First-principles data

hydroxylated m-HfO₂(-111) with terminal and bridging OH coverages of 2.3 and 2.3 nm⁻², surface Hf atom (bonded to 6 O, and to Cl of the adsorbate; 1.5 Å below the adsorbate-free surface's top heavy atom; one of 2 alike) beside reacted Si(nPr)Cl3 (split into C3H7Cl2Si (on Hf and O) and Cl (on Hf)), coverage 0.76 per nm² by r2SCAN ΔSCF on r2SCAN+rVV10 geometries (remark: its lab check passed, but had no case like this; its calibration, in a metal, may not carry over; other products may be lower; less sure for a transition metal in a compound) -> core-level Hf 4f7/2 binding energy (from the vacuum level of the adsorbate-free surface, calibrated to one measured line) 21.41 eV